[RPBE//rev-vdW-DF2] HCOO(ads) → CO2(ads) + H(ads) on the Rh(211) surface (remark: not checked against measurements): reaction energy (each species adsorbed separately) = 0.53 eV
[LAK on r2SCAN geometries] a-InGaZnO4 (low density, 5.53 g/cc), O atom (bonded to 2 In and 1 Zn; 3.10 Å from the defect) at an O vacancy holding two H (charge 0; as two H on metals; the missing O was bonded to 3 In and 1 Ga; nearest metals Ga at 1.9 Å, In at 2.3 Å, In at 2.4 Å, In at 2.8 Å and In at 3.6 Å) (remark: such values missed their lab check; a learned potential made the glass; includes a lasting rearrangement of the glass): quadrupole coupling C_Q of ¹⁷O = 3.70 MHz